First-principles data

r²SCAN predicts that Ni2As [P4/nmm] has an interband part of Im ε(ω) at a photon energy of 3 eV of 11 and an interband part of Im ε(ω) at a photon energy of 5 eV of 8.8.
r²SCAN+rVV10 gives Pt3GeBi5 [P31m] an interband part of Im ε(ω) at a photon energy of 0.5 eV of 67, an interband part of Im ε(ω) at a photon energy of 0.75 eV of 46, an interband part of Im ε(ω) at a photon energy of 1 eV of 42, an interband part of Im ε(ω) at a photon energy of 1.25 eV of 40, an interband part of Im ε(ω) at a photon energy of 1.5 eV of 34 and an interband part of Im ε(ω) at a photon energy of 2 eV of 30.
r²SCAN predicts that Ba3Ga2Sn4 [C2/m] has an interband part of Im ε(ω) at a photon energy of 0.5 eV of 15, an interband part of Im ε(ω) at a photon energy of 0.75 eV of 9.6, an interband part of Im ε(ω) at a photon energy of 1 eV of 8.8, an interband part of Im ε(ω) at a photon energy of 1.25 eV of 8.6, an interband part of Im ε(ω) at a photon energy of 1.5 eV of 13 and an interband part of Im ε(ω) at a photon energy of 2 eV of 16.
r²SCAN gives In6GaSn5 [Immm] an interband part of Im ε(ω) at a photon energy of 3 eV of 7.6 and an interband part of Im ε(ω) at a photon energy of 5 eV of 1.7.
r²SCAN gives CeNiP2 [I-4m2] an interband part of Im ε(ω) at a photon energy of 3 eV of 11 and an interband part of Im ε(ω) at a photon energy of 5 eV of 8.8.
r²SCAN predicts that BaMgAg2Au [Imm2] has an interband part of Im ε(ω) at a photon energy of 0.5 eV of 51, an interband part of Im ε(ω) at a photon energy of 0.75 eV of 56, an interband part of Im ε(ω) at a photon energy of 1 eV of 47, an interband part of Im ε(ω) at a photon energy of 1.25 eV of 26, an interband part of Im ε(ω) at a photon energy of 1.5 eV of 15 and an interband part of Im ε(ω) at a photon energy of 2 eV of 9.4.
r²SCAN predicts that Hf3C2 [R-3m] has an interband part of Im ε(ω) at a photon energy of 3 eV of 13 and an interband part of Im ε(ω) at a photon energy of 5 eV of 7.7.
r²SCAN predicts that MgAg6Zn [P4/mmm] has an interband part of Im ε(ω) at a photon energy of 3 eV of 5.8 and an interband part of Im ε(ω) at a photon energy of 5 eV of 3.4.
r²SCAN predicts that Ba2Pd3Cu [R-3m] has an interband part of Im ε(ω) at a photon energy of 0.5 eV of 18, an interband part of Im ε(ω) at a photon energy of 0.75 eV of 13, an interband part of Im ε(ω) at a photon energy of 1 eV of 25, an interband part of Im ε(ω) at a photon energy of 1.25 eV of 22, an interband part of Im ε(ω) at a photon energy of 1.5 eV of 16 and an interband part of Im ε(ω) at a photon energy of 2 eV of 18.
r²SCAN predicts that HfCrFe [Imma] has an interband part of Im ε(ω) at a photon energy of 0.5 eV of 37, an interband part of Im ε(ω) at a photon energy of 0.75 eV of 37, an interband part of Im ε(ω) at a photon energy of 1 eV of 35, an interband part of Im ε(ω) at a photon energy of 1.25 eV of 33, an interband part of Im ε(ω) at a photon energy of 1.5 eV of 34 and an interband part of Im ε(ω) at a photon energy of 2 eV of 30.
r²SCAN gives Sc3AuN [C2/c] an interband part of Im ε(ω) at a photon energy of 3 eV of 9.3 and an interband part of Im ε(ω) at a photon energy of 5 eV of 8.6.
r²SCAN gives NiIr2Ge4 [C2/m] an interband part of Im ε(ω) at a photon energy of 0.5 eV of 25, an interband part of Im ε(ω) at a photon energy of 0.75 eV of 22, an interband part of Im ε(ω) at a photon energy of 1 eV of 26, an interband part of Im ε(ω) at a photon energy of 1.25 eV of 22, an interband part of Im ε(ω) at a photon energy of 1.5 eV of 21 and an interband part of Im ε(ω) at a photon energy of 2 eV of 20.
r²SCAN predicts that CsPtSn2 [Cmcm] has an interband part of Im ε(ω) at a photon energy of 3 eV of 8.2 and an interband part of Im ε(ω) at a photon energy of 5 eV of 4.6.
r²SCAN gives AgCu2MnS4 [I-42m] an interband part of Im ε(ω) at a photon energy of 3 eV of 6.8 and an interband part of Im ε(ω) at a photon energy of 5 eV of 2.7.
r²SCAN predicts that VCo6Ga [P4/mmm] has an interband part of Im ε(ω) at a photon energy of 3 eV of 19 and an interband part of Im ε(ω) at a photon energy of 5 eV of 6.2.
r²SCAN predicts that TiMn2Co [F-43m] has an interband part of Im ε(ω) at a photon energy of 3 eV of 19 and an interband part of Im ε(ω) at a photon energy of 5 eV of 9.0.
r²SCAN predicts that ZrNi4Ag [F-43m] has an interband part of Im ε(ω) at a photon energy of 0.5 eV of 40, an interband part of Im ε(ω) at a photon energy of 0.75 eV of 95, an interband part of Im ε(ω) at a photon energy of 1 eV of 56, an interband part of Im ε(ω) at a photon energy of 1.25 eV of 40, an interband part of Im ε(ω) at a photon energy of 1.5 eV of 42 and an interband part of Im ε(ω) at a photon energy of 2 eV of 20.
r²SCAN gives Mg4PtGa3 [Pmm2] an interband part of Im ε(ω) at a photon energy of 0.5 eV of 90, an interband part of Im ε(ω) at a photon energy of 0.75 eV of 50, an interband part of Im ε(ω) at a photon energy of 1 eV of 39, an interband part of Im ε(ω) at a photon energy of 1.25 eV of 28, an interband part of Im ε(ω) at a photon energy of 1.5 eV of 24 and an interband part of Im ε(ω) at a photon energy of 2 eV of 32.
r²SCAN predicts that SrCa2Mg2Ga2 [R-3m] has an interband part of Im ε(ω) at a photon energy of 3 eV of 10 and an interband part of Im ε(ω) at a photon energy of 5 eV of 3.2.
r²SCAN predicts that NbVMo2 [Fm-3m] has an interband part of Im ε(ω) at a photon energy of 0.5 eV of 79, an interband part of Im ε(ω) at a photon energy of 0.75 eV of 44, an interband part of Im ε(ω) at a photon energy of 1 eV of 31, an interband part of Im ε(ω) at a photon energy of 1.25 eV of 27, an interband part of Im ε(ω) at a photon energy of 1.5 eV of 30 and an interband part of Im ε(ω) at a photon energy of 2 eV of 28.
r²SCAN gives YCo4Ga [F-43m] an interband part of Im ε(ω) at a photon energy of 3 eV of 13 and an interband part of Im ε(ω) at a photon energy of 5 eV of 10.
r²SCAN+rVV10 gives AgAuTe [C2/m] an interband part of Im ε(ω) at a photon energy of 0.5 eV of 5.1, an interband part of Im ε(ω) at a photon energy of 0.75 eV of 3.9, an interband part of Im ε(ω) at a photon energy of 1 eV of 2.4, an interband part of Im ε(ω) at a photon energy of 1.25 eV of 2.0, an interband part of Im ε(ω) at a photon energy of 1.5 eV of 4.9 and an interband part of Im ε(ω) at a photon energy of 2 eV of 11.
r²SCAN predicts that TbZn2 [Imma] has an interband part of Im ε(ω) at a photon energy of 0.5 eV of 60, an interband part of Im ε(ω) at a photon energy of 0.75 eV of 55, an interband part of Im ε(ω) at a photon energy of 1 eV of 37, an interband part of Im ε(ω) at a photon energy of 1.25 eV of 25, an interband part of Im ε(ω) at a photon energy of 1.5 eV of 20 and an interband part of Im ε(ω) at a photon energy of 2 eV of 13.
r²SCAN predicts that YCoGa3 [Pm-3m] has an interband part of Im ε(ω) at a photon energy of 3 eV of 19 and an interband part of Im ε(ω) at a photon energy of 5 eV of 9.2.